crystal, symmetry, method, interband ε2 (3 eV), interband ε2 (5 eV)
HfTi4Se10, P-3m1, r²SCAN+rVV10, 6.8, 6.9
PuB4, P4/mbm, r²SCAN, 10, 8.9
TiRhCuZn, F-43m, r²SCAN, 23, 7.7
GaIn3Zn4Ba2, P-4m2, r²SCAN, 14, 4.8